Calculated properties

Sc4ZrO [P-1], neutral zirconium interstitial, 36-atom cell, from the pure elements | HSE06 (remark: doubtful: it includes the strain energy of another functional's geometry) | formation energy E_f: 2.55 eV
NbVMo2Se6Te2 [Imm2] | r2SCAN+D3(BJ) | DOS within ~0.4 eV of E_F: 0.286 states/eV per atom | degree of spin polarisation around E_F: -25.99 % | highest spin moment of any atom: 1.413 μB | ΔE_mix vs. Imm2 NbMoSe3Te and Imm2 VMoSe3Te: -3.309 meV atom⁻¹
GaS2 [P-1] | r2SCAN+D3(BJ) | directional harmonic mean hole mass ⟨1/m_h*⟩⁻¹: 2.337 m0
Y4PtGa3 [P1] | MS-B86bl | DOS within ~0.4 eV of E_F: 0.765 states/eV per atom
NiTaO4 (1 1 0) [I41md], 11.6 Å film | PBEsol | E_surf: 0.99 J/m^2
PdAuBi4 [P21/c] | r2SCAN | a-axis length: 6.875 Å | lattice constant b: 6.869 Å | cell parameter along the c axis: 6.874 Å | volumetric mass density: 11.66 g/cm³ | average nearest-neighbour interatomic distance: 2.802 Å | angle between the a and c axes of the conventional cell: 90.06 deg
Hf2MoPd (1 1 0) [P4/mmm], 9.3 Å film | r2SCAN+SOC | DOS within ~0.2 eV of E_F: 0.965 states/eV per atom
Ta3MoSi2C6 [P3m1], phosphorus at the carbon position (site 5 of 6), 1 in 24 | r2SCAN+SOC | DOS within ~0.4 eV of E_F: 0.380 states/eV per atom
ZrZn3 [Pm-3m] | optB88-vdW | DOS within ~0.4 eV of E_F: 0.660 states/eV per atom
Ba2HgPSb (0 1 0) [P21/m], 11.7 Å film | HSE06 | E_vac − E_VBM: 3.97 eV
Hf2CN (1 1 0) [P4/nmm], 9.1 Å film | HSE06 (remark: doubtful) | work function φ: 2.67 eV
La4GeP2 (1 1 0) [Cmcm], 8.1 Å film | LDA (remark: doubtful: it includes the strain energy of another functional's geometry) | E_surf: 1.15 J/m^2